DFT results

We ran r²SCAN with semicore states on an O atom (bonded to 1 Ga and 2 Zn at 1.80 to 1.95 Å) in a-GaZnO (Ga:Zn = 5:1) (quenched, defect-free, sample ID 5) (remark: such values missed their lab check; a learned potential made the glass) and found that its C_Q (e²qQ/h) of ¹⁷O is 5.31 MHz.